Q: What does r²SCAN give for C at the O position adjacent to a H interstitial in beta-gallium oxide (on the O site with 3 Ga neighbours at a mean 1.91 Å, net spin 1 μB at charge 0 and 0 μB at charge -1) (remark: one charge is never the lowest (negative U); such values missed their lab check)?
A: The relaxation energy (charge 0, from the geometry of charge -1) is 0.97 eV, the Huang Rhys factor (charge 0, from the geometry of charge -1) is 23, the effective phonon energy (charge 0, along the 0/-1 configuration coordinate) is 35 meV, the relaxation energy (charge -1, from the geometry of charge 0) is 1.05 eV, the Huang Rhys factor (charge -1, from the geometry of charge 0) is 24 and the effective phonon energy (charge -1, along the 0/-1 configuration coordinate) is 38 meV.

Q: What does DD-r2SCAN give for a Hf vacancy in HfZrO$_{4}$ (HZO) [Pc, no. 7] (net spin 1 μB at charge -3 and 0 μB at charge -4) (remark: one charge is never the lowest (negative U); such values missed their lab check)?
A: The relaxation energy (charge -3, from the geometry of charge -4) is 1.49 eV, the Huang Rhys factor (charge -3, from the geometry of charge -4) is 42, the effective phonon energy (charge -3, along the -3/-4 configuration coordinate) is 32 meV, the relaxation energy (charge -4, from the geometry of charge -3) is 1.75 eV, the Huang Rhys factor (charge -4, from the geometry of charge -3) is 47 and the effective phonon energy (charge -4, along the -3/-4 configuration coordinate) is 34 meV.

Q: What does DD-r2SCAN give for Cr at the Ti position in rutile (titanium dioxide) (net spin 1 μB at charge +1 and 2 μB at charge 0) (remark: a lower electronic state was found; depends on the cell's size; such values missed their lab check)?
A: The relaxation energy (charge +1, from the geometry of charge 0) is 0.96 eV, the Huang Rhys factor (charge +1, from the geometry of charge 0) is 29, the effective phonon energy (charge +1, along the +1/0 configuration coordinate) is 27 meV, the relaxation energy (charge 0, from the geometry of charge +1) is 1.05 eV, the Huang Rhys factor (charge 0, from the geometry of charge +1) is 36 and the effective phonon energy (charge 0, along the +1/0 configuration coordinate) is 24 meV.

Q: What does r²SCAN give for N at the O position in θ-alumina (on the O site with 3 Al neighbours at a mean 1.83 Å, net spin 1 μB at charge +2 and 0 μB at charge +1, in a metastable form at charge +1) (remark: from an extrapolated curve; such values missed their lab check)?
A: The relaxation energy (charge +2, from the geometry of charge +1) is 1.94 eV and the Huang Rhys factor (charge +2, from the geometry of charge +1) is 36.

Task: estimate the HISS result for the Al–vacancy pair in cubic diamond (carbon) (net spin 1 μB at charge 0 and 2 μB at charge -1) (remark: such values missed their lab check).
Answer: relaxation energy (charge 0, from the geometry of charge -1) 0.44 eV, Huang Rhys factor (charge 0, from the geometry of charge -1) 7.5, effective phonon energy (charge 0, along the 0/-1 configuration coordinate) 60 meV, relaxation energy (charge -1, from the geometry of charge 0) 0.25 eV, Huang Rhys factor (charge -1, from the geometry of charge 0) 4.5 and effective phonon energy (charge -1, along the 0/-1 configuration coordinate) 56 meV

Task: estimate the HSE06 result for P at the Si position adjacent to an O interstitial in beta-silicon nitride (net spin 1 μB at charge 0 and 0 μB at charge -1) (remark: it has rearranged away from the named sites; such values missed their lab check).
Answer: relaxation energy (charge 0, from the geometry of charge -1) 0.88 eV, Huang Rhys factor (charge 0, from the geometry of charge -1) 12, effective phonon energy (charge 0, along the 0/-1 configuration coordinate) 66 meV, relaxation energy (charge -1, from the geometry of charge 0) 0.95 eV, Huang Rhys factor (charge -1, from the geometry of charge 0) 12 and effective phonon energy (charge -1, along the 0/-1 configuration coordinate) 74 meV

Q: What does HSE06 give for N at the O position in HfO$_{2}$ (hafnium oxide) [Pca2$_{1}$, no. 29] (on the O site with 3 Hf neighbours at a mean 2.10 Å, net spin 1 μB at charge +4 and 0 μB at charge +3) (remark: it has rearranged away from the named sites; one charge is never the lowest (negative U); such values missed their lab check)?
A: The relaxation energy (charge +4, from the geometry of charge +3) is 1.34 eV, the Huang Rhys factor (charge +4, from the geometry of charge +3) is 35, the effective phonon energy (charge +4, along the +4/+3 configuration coordinate) is 34 meV, the relaxation energy (charge +3, from the geometry of charge +4) is 1.42 eV, the Huang Rhys factor (charge +3, from the geometry of charge +4) is 38 and the effective phonon energy (charge +3, along the +4/+3 configuration coordinate) is 33 meV.

Task: estimate the HSE06 result for C on Ge's site next to S on Ge's site in diamond-cubic Ge [Fd-3m] (net spin 1 μB at charge +1 and 0 μB at charge 0) (remark: such values missed their lab check).
Answer: relaxation energy (charge +1, from the geometry of charge 0) 0.10 eV, Huang Rhys factor (charge +1, from the geometry of charge 0) 5.0, effective phonon energy (charge +1, along the +1/0 configuration coordinate) 21 meV, relaxation energy (charge 0, from the geometry of charge +1) 0.11 eV, Huang Rhys factor (charge 0, from the geometry of charge +1) 4.9 and effective phonon energy (charge 0, along the +1/0 configuration coordinate) 22 meV

Q: What does HSE06 give for Sb on the Ga site in cubic gallium antimonide (net spin 0 μB at charge +2 and 1 μB at charge +1) (remark: such values missed their lab check)?
A: The relaxation energy (charge +2, from the geometry of charge +1) is 0.09 eV, the Huang Rhys factor (charge +2, from the geometry of charge +1) is 6.3, the effective phonon energy (charge +2, along the +2/+1 configuration coordinate) is 13 meV, the relaxation energy (charge +1, from the geometry of charge +2) is 0.09 eV, the Huang Rhys factor (charge +1, from the geometry of charge +2) is 6.3 and the effective phonon energy (charge +1, along the +2/+1 configuration coordinate) is 13 meV.

Task: estimate the HISS result for Mg on In's site in bixbyite In2O3 [Ia-3] (on the In site with 6 O neighbours at a mean 2.19 Å, net spin 2 μB at charge +1 and 1 μB at charge 0) (remark: the same atoms are lower as another defect; such values missed their lab check).
Answer: relaxation energy (charge 0, from the geometry of charge +1) 1.50 eV

Q: What does HSE06 give for a C interstitial in baddeleyite (zirconia) (net spin 1 μB at charge +1 and 0 μB at charge 0) (remark: one charge is never the lowest (negative U); such values missed their lab check)?
A: The relaxation energy (charge +1, from the geometry of charge 0) is 1.38 eV, the Huang Rhys factor (charge +1, from the geometry of charge 0) is 27, the effective phonon energy (charge +1, along the +1/0 configuration coordinate) is 46 meV, the relaxation energy (charge 0, from the geometry of charge +1) is 1.34 eV, the Huang Rhys factor (charge 0, from the geometry of charge +1) is 23 and the effective phonon energy (charge 0, along the +1/0 configuration coordinate) is 55 meV.

Task: estimate the DD-r2SCAN result for Os at the Ti position in antiferrodistortive strontium titanate (net spin 2 μB at charge 0 and 1 μB at charge -1) (remark: depends on the cell's size; may include a distortion of the host itself; such values missed their lab check).
Answer: relaxation energy (charge 0, from the geometry of charge -1) 0.72 eV, Huang Rhys factor (charge 0, from the geometry of charge -1) 14, effective phonon energy (charge 0, along the 0/-1 configuration coordinate) 40 meV, relaxation energy (charge -1, from the geometry of charge 0) 0.70 eV, Huang Rhys factor (charge -1, from the geometry of charge 0) 13 and effective phonon energy (charge -1, along the 0/-1 configuration coordinate) 40 meV